## YAl0.5In0.5O3/Sr0.5Pb0.5TiO3 interface grown on SrTiO3(001)
a dielectric-dependent hybrid with spin–orbit coupling results
remark: this method failed a lab check: barrier for electrons
electron barrier from the first layer into the second: -2.419 eV